Simulation summary

| formula | space group | case | functional | result |
|---|---|---|---|---|
| Al16Pt7Ti6 | Fm-3m | - | MACE-MPA-0 (machine-learned potential) | formation energy from the elements -0.82 eV atom⁻¹ |
| CoHf2Rh | P4/mmm | - | PET-OMat-S (machine-learned potential) | cell volume per atom 16.5 Å³ per atom |
| AlCo3Pt2 (101) | P4/mmm | 10.4 Å thick film | MACE-MPA-0 (machine-learned potential) | surface energy γ 2.02 J m⁻² |
| BS5Y6 (010) | C2/m | 11.6 Å thick film | SevenNet-l3i5 (machine-learned potential) | surface energy γ 0.74 J m⁻² |
| CdGeN2 | - | film, in (010) orientation,, ≈14-Å-thick layer with the outermost Cd substituted by Hg, indices in the ordered crystal's lattice basis | DFT-r2SCAN | IP 6.06 eV |
| Mg2Cd2S3Te | Cmmm | neutral S vacancy (next to 2 Cd and 4 Mg), 32-atom cell | DFT-r2SCAN | electronic density of states near the Fermi level (within about 0.4 eV) 0.105 states/eV per atom |
| C5HfNb2Ta2 | C2/m | - | DFT-r2SCAN | a-axis lattice constant 5.523 angstrom; unit cell dimension b 3.186 angstrom; lattice parameter c 13.12 angstrom; density 11.43 g/cm3; mean NN distance 2.239 angstrom; mean Hf–neighbor distance (6 nearest neighbors) 2.283 angstrom |
| Pt4Si (100) | P4/nmm | 5.9 Å thick film | r²SCAN+D3(BJ) | surface energy γ 2.31 J m⁻² |